First-principles data

the gas-phase dissociative electron attachment e⁻ + Ti(OMe)3(OSiMe3) → Ti(OMe)3 + OSiMe3⁻
functional: ωB97M-V//ωB97X-D3(BJ)
remark: not checked against measurements
thermodynamic energy threshold E_thr at 0 K: 1.78 eV

single Cr adatom at a close-packed step of Ag(100)
functional: RPBE
remark: the same calculation in r2SCAN+rVV10 missed its lab check on barriers
activation energy for adatom hopping on the upper terrace: 0.418 eV
step-edge diffusion barrier (hopping along the step's foot): 0.270 eV
E_hop for descent over the step (from the upper edge): 0.569 eV
ESB for a descending hop (descent transition state relative to terrace transition state): 0.188 eV
step-descent barrier by exchange, from the upper step edge: 0.296 eV
step-edge (Ehrlich–Schwoebel) barrier for interlayer exchange, descent saddle minus terrace saddle: -0.084 eV

α-cristobalite SiO2(101) with 4.9 single silanols per nm², band of the bend of OH bonded to Si (mixed with the Si-O stretch of OH bonded to Si; motion of the slab's own bonds; the lower in wavenumber of 2 such; 3 modes per cell) at the reacting site after the step B-O-H* + HfCl4 → B-O-HfCl3* + HCl (earlier: BCl3 binds at O-H and loses Cl as HCl, then H2O replaces the grafted group's Cl with OH, releasing HCl (twice)), 1.6 nm² cell
functional: rev-vdW-DF2
remark: such values missed their lab check in r2SCAN+rVV10; the product may have lower forms
intensity-weighted ⟨ν̃_harm⟩: 864 cm^-1

the reaction AlCl3* + CuI* → AlCl3I* + Cu* on Al/Cu-terminated θ-CuAl2(101)
functional: RPBE//rev-vdW-DF2
remark: only an estimate, as no saddle converged; further bonds break past the saddle
activation energy relative to the separately adsorbed reactants: 0.96 eV

hydroxylated rutile SnO2(110) with terminal OH at 4.7 nm⁻² and bridging OH at 4.7 nm⁻², reaction O-In(NMe2)2* + H2O → O-In(NMe2)(OH)* + HNMe2 (co-reactant's ligand exchange; following O-H* + In(NMe2)3 → O-In(NMe2)2* + HNMe2; the grafted In is bonded to one O and one OH of the surface), 1.29 nm² cell
functional: r2SCAN+rVV10
remark: sensitive to the slab's thickness; the starting fragment isn't quite the equation's
difference in zero-point energy between the transition state and the adsorbed state: -0.08 eV
zero-point correction to ETS, with the separated reactants as the zero of energy: 0.02 eV
zero-point correction to E_ads before reaction: 0.10 eV
change in the reaction energy on including ZPE, for separated reactants going to separated products: 0.07 eV

a-In–Ga–Zn–O with cation ratio In:Ga:Zn = 2:1:1, O vacancy holding one H (charge 0; as H on metal; the missing O was bonded to 1 In, 1 Ga and 1 Zn; nearest metals Ga at 1.7 Å, Zn at 1.9 Å, In at 2.5 Å, In at 3.7 Å and In at 3.9 Å)
functional: DFT (r2SCAN)
remark: not checked against measurements; a learned potential made the glass; it may ionize in a larger cell; this form is never the stable one in HSE06
standard deviation of the full EPR spectrum due to In, Ga and H hyperfine splittings: 741.8 mT
root-mean-square width of the entire electron spin resonance spectrum arising from indium, gallium and hydrogen hyperfine interactions (neglecting the nucleus that broadens it most): 25.4 mT
normalized participation ratio of the spin density (~170-atom cell): 0.025

monoclinic ZrO2, nearest-neighbor La_Zr–Cl_O pair, charge +1, spin 1/2, on the O site with 3 Zr at a mean 2.09 Å, about C1 symmetry, nucleus: Zr with 7 O at 2.06 to 2.26 Å, 2.26 Å from the atom with the most spin
functional: r2SCAN on HSE06 geometries
remark: this charge is never the stable one; the isotropic part lacks core polarization; in a test radical the isotropic part was over 25% off the all-electron value
⁹¹Zr dipolar hyperfine term T (A∥ = a_iso + 2T): 0.31 MHz

penetration of atomic nitrogen into the silicon-terminated (011) surface of IrSi, axes b < a < c, the most weakly bound atom of an adsorbed layer of 5.1 N atoms/nm² (4 per cell), with the others left on the surface, from its most stable site on the surface to that up to 2.15 Å deep
functional: r2SCAN+rVV10 + harmonic transition-state theory on rescaled rev-vdW-DF2 geometries and vibrations
remark: not checked against measurements; the layer reconstructs the surface, and other reconstructions may be lower; metastable, as a structure with two adatoms bonded lies lower; a whole plane shifted sideways, so it may depend on the slab's size; the saddle leads to a state with another adatom moved
log₁₀(k/s⁻¹) at 200 °C: -15.2
log₁₀(k/s⁻¹) at 300 °C: -10.3
log₁₀(k/s⁻¹) at 400 °C: -6.8

a-InGaZnO4 obtained at a quenching rate of 3 K ps⁻¹, In atom (bonded to 6 O at 2.07 to 2.35 Å), defect-free, quenched sample 6
functional: r2SCAN with semicore states
remark: such values missed their lab check, which had only other elements; a learned potential made the glass
¹¹⁵In quadrupole coupling C_Q (eQV_zz/h): -256 MHz

Ti(CH3)Cl3/C54-TiSi2(111) (Si-terminated, Si precoverage 8.8 nm⁻²), 1.36 nm² cell
functional: rev-vdW-DF2
remark: this method missed its lab check on clean surfaces
chemisorption or physisorption energy (negative if bound): -0.48 eV

zinc-blende GaSb (F-43m, #216), Cu_i defect, charge +1, no free-carrier scattering
functional: r2SCAN + T-matrix and Boltzmann transport
remark: this method missed its lab check on dopants that give free carriers; the defect's scattering is probably a little low
lattice thermal conductivity at 300 K for a defect concentration of 1 × 10¹⁷ cm⁻³: 36.2 W/(m·K)
kL (300 K, defect conc. 1e18 cm⁻³): 36.0 W/(m·K)
phonon thermal conductivity at 300 K and a defect density of 1 × 10¹⁹ cm⁻³: 33.8 W/(m·K)
phonon thermal conductivity at 300 K and a defect density of 1 × 10²⁰ cm⁻³: 23.5 W/(m·K)
kL (300 K, defect conc. 1e21 cm⁻³): 10.1 W/(m·K)

hexagonal La2O3 (P-3m1, #164), Cr_La defect, charge -2, spin 5/2, about C1 symmetry, nucleus: La with 7 O at 2.39 to 2.76 Å, 5.4 Å from the atom with the most spin
functional: PBEsol on HSE06 geometries
remark: hardly checked against measurements for such a metal; this charge is never the stable one; the ground state is unsure; the isotropic part lacks core polarization
¹³⁹La Fermi contact hyperfine coupling: 3.28 MHz
lanthanum-139 axial hyperfine parameter b (with A∥ = a + 2b): 0.29 MHz

grain boundary diffusion of S along the Σ3(111)[1-10] symmetric tilt boundary of fcc Ir
functional: DFT (r2SCAN)
remark: this method missed its lab check; the defect probably lies lower away from the boundary
activation energy difference relative to bulk diffusion, along the easiest direction: -0.12 eV
Ea,gb(min) − Ea,bulk + ΔE_seg: -0.33 eV

cleavage of TiI4* into TiI3* + I* on an Al3Ti(110) slab terminated by Al and pre-covered by 3.6 CH3CH(CH2)CH3 per nm², 1.4 nm² cell
functional: rev-vdW-DF2
remark: this method missed its lab check on clean surfaces' barriers; it binds differently on the clean surface
TS energy shift, covered minus clean surface, gas-referenced: 2.54 eV

Be-Sn codoped zincblende GaN with 8.33% and 8.33% of the cations replaced, respectively, stress-free, one quasi-random Ga40Be4Sn4N48 cell
functional: r2SCAN+rVV10
remark: not checked against measurements
unit-cell edge length a: 4.486 Å

In-Zn-O in the amorphous phase (In:Zn at. ratio 1:2), Zn atom (with a share of the trapped electrons; neighbours O at 1.90, 2.03 and 2.09 Å; nearest metal Zn at 2.43 Å; 2.95 Å from the defect) at interstitial H (charge -1; as a hydroxyl; nearest metals Zn at 2.5 Å, Zn at 2.5 Å, In at 2.7 Å, In at 2.9 Å and Zn at 3.0 Å)
functional: HSE06 on r2SCAN geometries
remark: such values missed their lab check; a learned potential made the glass; it may ionize in a larger cell; metals trap two of the electrons, and in HSE06 such forms are almost never as stable as charge +1; includes a lasting rearrangement of the glass
QCC C_Q for Zn-67: -19.7 MHz
quadrupolar asymmetry parameter ηQ: 0.63